First-principles data

crystal, space group, method, result
calcium platinum phosphide (CaPt8P2), "C2/m, monoclinic", DFT-r2SCAN, absorption of a small sphere in water (400 to 700 nm) 17 μm²/μm³; absorption of a small sphere in water (700 to 1350 nm) 4.7 μm²/μm³
Cl4K3NO3Zn, "Pnma, orthorhombic", DFT-r2SCAN, mean Bader charge (K) 0.89 e; mean Bader charge (Zn) 1.15 e; mean Bader charge (N) 0.88 e; mean Bader charge (Cl) -0.72 e; mean Bader charge (O) -0.60 e